At the HSE06 ΔSCF on r2SCAN+rVV10 geometries level, a surface Y atom (bonded to 5 O, and to O of the adsorbate; 1.2 Å below the adsorbate-free surface's top heavy atom; one of 2 alike) beside intact adsorbed HCOOH on Y$_{2}$O$_{3}$(111) (bixbyite, clean surface) (coverage 0.52 per nm²) (remark: its lab check passed, but had no case like this; its calibration, in a metal, may not carry over; at best metastable, as a reacted form is lower; less sure for a transition metal in a compound) shows a core-level Y 3d5/2 binding energy (from the vacuum level of the adsorbate-free surface, calibrated to one measured line) of 161.10 eV.